Calculated properties

| Crystal | Symmetry | System | Theory | Calculated smallest direct gap [eV] |
|---|---|---|---|---|
| HfS₈TiZr₂ | Pm | two-dimensional crystal, 1 layer | DFT (LDA) | 0.608 |